1. Sr-Fe-Pt-Sn compound Sr$_{2}$FePtSn$_{6}$ (Amm2): SevenNet-0 (machine-learned potential) highest phonon frequency at q = 0 for the cell used in the calculation 232.4 cm-1, mixing enthalpy with respect to I4mm SrFeSn$_{3}$ and I4mm SrPtSn$_{3}$ 0.545 meV/atom
2. Ag-Cu-Al compound Ag$_{3}$Cu$_{2}$Al$_{5}$ (Cm), neutral aluminum vacancy defect (next to 4 Ag, 6 Al and 2 Cu), 30-atom cell: r2SCAN average displacement of first-nearest-neighbor atoms away from the defect site -0.031 Å, maximum host-atom displacement 0.161 Å
3. VTaO$_{4}$ (vanadium tantalum oxide) (P2/c), neutral vanadium vacancy defect, 24-atom cell: HISS calculated gap between the highest occupied and lowest unoccupied levels 3.354 eV, total spin magnetic moment of the cell 3 μB, largest atomic spin magnetic moment 0.858 μB
4. B20 NiSi (P213), Ga substituting for Si, 25% Ga: r2SCAN a-axis length 4.492 Å, mean dopant–neighbour distance over the 7 closest atoms 2.435 Å, atomic volume change ΔΩ/Ω$_{0}$ 1.808 %
5. Y-Rh-Pd-Ga compound YRh$_{2}$PdGa$_{4}$ (R$\bar{3}$m), (11$\bar{2}$0) facet, 6.3 Å film: HSE06 electronic density of states near the Fermi level (within about 0.2 eV) 0.424 states/eV per atom
6. Sr-Ca-Au compound Sr$_{2}$CaAu$_{2}$ (P4/mbm): MS-PBEl electronic density of states near the Fermi level (within about 0.2 eV) 0.622 states/eV per atom
7. Cd4Si3GeP4As4 (P1): PBE0 (remark: doubtful: it includes the strain energy of another functional's geometry) mixing enthalpy with respect to Cc CdSiPAs and Cc CdGePAs 0.591 meV/atom
8. Ag-In-Sn compound Ag$_{3}$In$_{2}$Sn$_{2}$ (C2/m), (001) facet, 9.6 Å film: HSE06 calculated bandgap 0.00 eV
9. Co$_{2}$AsO$_{4}$Cl (P2$_{1}$/m): vdW-DF-cx largest atomic spin magnetic moment 2.548 μB
10. W-Ir compound WIr$_{3}$ (Pm$\bar{3}$m), tantalum on the tungsten site, 1 in 8: PBEsol substitution energy E$_{sub}$ -1.70 eV
11. Ca2ZnO3 (Immm), (100) surface, 9.7 Å film: HSE06 electron affinity χ 1.72 eV
12. WPd4, (001) film, about 8 Å thick: MGGAC electronic density of states near the Fermi level (within about 0.2 eV) 0.792 states/eV per atom
13. ZrNb$_{3}$N$_{4}$ (zirconium niobium nitride) (P$\bar{6}$m2), (11$\bar{2}$0) facet, 6.0 Å film: r²SCAN+D3(BJ)-ATM+SOC work function 3.83 eV
14. SrLu2O4 (Cmcm), neutral Lu-on-Sr antisite, 28-atom cell: HSE06 calculated maximum gap around the Fermi energy 4.340 eV, calculated gap between the highest occupied and lowest unoccupied levels 0.000 eV
15. Mg$_{3}$Ga$_{2}$Si$_{3}$N$_{8}$ (P$\bar{4}$), neutral magnesium vacancy defect (site 2 of 2), 32-atom cell: HSE06 calculated maximum gap around the Fermi energy 1.622 eV, calculated gap between the highest occupied and lowest unoccupied levels 1.382 eV, total spin magnetic moment of the cell 2 μB, largest atomic spin magnetic moment 0.364 μB
16. In$_{4}$Ga$_{2}$AsSb$_{5}$ (P3m1), neutral gallium antisite on the antimony site (site 4 of 5), 36-atom cell: SOGGA calculated gap between the highest occupied and lowest unoccupied levels 0.000 eV
17. Rb$_{2}$HgGeSe$_{4}$ (I$\bar{4}$2m): vdW-DF3-opt2 (remark: doubtful: it includes the strain energy of another functional's geometry) ΔE$_{f}$ -0.70 eV/atom
18. Mg2ZnHgSi4As8 (Pm): SevenNet-0 (machine-learned potential) shear modulus (VRH average) 12.12 GPa, Hill-averaged Young's modulus 33.53 GPa, highest phonon frequency at q = 0 for the cell used in the calculation 385.5 cm-1, mixing enthalpy with respect to Ama2 MgHgSi$_{2}$As$_{4}$ and Ama2 MgZnSi$_{2}$As$_{4}$ 0.842 meV/atom, ν$_{VRH}$ 0.384, v$_{L}$ (polycrystal) 3.833 km s⁻¹
19. ordered Ga$_{0.5}$Al$_{0.5}$Cl$_{2}$(001) slab (P2$_{1}$/c), 14.1 Å film: HSE06 electron affinity χ 2.32 eV
20. Co-Zn-Al compound Co$_{2}$ZnAl$_{3}$ (P4/mmm), (101) facet, 10.9 Å film: N12 (remark: doubtful: it includes the strain energy of another functional's geometry) surface energy σ 2.11 J m⁻²
21. Cu$_{2}$BiO$_{3}$ (copper bismuth oxide) (P2$_{1}$/c): r2SCAN average volume per atom 13.5 Å3/atom
22. CdSnS$_{2}$ (cadmium tin sulfide) (P6$_{3}$mc), (11$\bar{2}$0) facet, 4.0 Å film: HISS calculated smallest valence-to-conduction band gap at the same k-point 2.941 eV
23. Ce-Cu-Al compound CeCuAl (P$\bar{6}$2m): HSE06 (remark: doubtful: it includes the strain energy of another functional's geometry) ΔE$_{f}$ -0.59 eV/atom
24. Cu3FeS4 (I-42m), Ni substituting for Fe, 1 in 4: PBEsol+DMFT largest screened d-shell local moment in the paramagnetic phase 1.700 μB, largest equal-time local magnetic moment of any d shell 2.365 μB